Calculated properties

TaN (No. 225) by PBEsol on rescaled r2SCAN geometries => bulk DOS at the Fermi level 0.391 states/(eV atom)